Simulation summary

| Compound | Space group | Functional | Thin-film extinction coefficient (k) at λ = 365 nm | Film refractive index at 365 nm |
|---|---|---|---|---|
| InMn2Ti3 | P4/mmm, No. 123 | r2SCAN, with independent particles | 3.61 | 3.06 |
| Hf4C3O | Cmmm | r2SCAN, with independent particles | 1.55 | 2.48 |
| Zr6C3O2 | C2/m, No. 12 | r2SCAN, with independent particles | 1.83 | 2.03 |
| AgPt4Y | F-43m, No. 216 | r2SCAN+rVV10, with independent particles | 2.71 | 1.86 |
| Pd4Ti3 | R-3, No. 148 | r2SCAN, with independent particles | 2.66 | 3.43 |
| Rh3Cr | Pm-3m, No. 221 | r2SCAN, with independent particles | 3.84 | 2.18 |
| Tl4AuDy5 | P4/mmm, No. 123 | r2SCAN, with independent particles | 2.64 | 1.72 |
| alpha-BiB3O6 | - | r2SCAN with the gap of HSE06, with independent particles | 0.00 | 1.88 |
| Ag7Te3S | Cm | r2SCAN+rVV10, with independent particles | 1.65 | 3.04 |
| Cu4CaAs3 | P4/mmm, No. 123 | r2SCAN, with independent particles | 2.31 | 2.62 |
| VSiO3 | C2/c, No. 15 | r2SCAN with the gap of HSE06, with independent particles | 0.00 | 1.98 |
| HgCu2O4 | I41/a, No. 88 | r2SCAN with the gap of HSE06, with independent particles | 1.63 | 3.70 |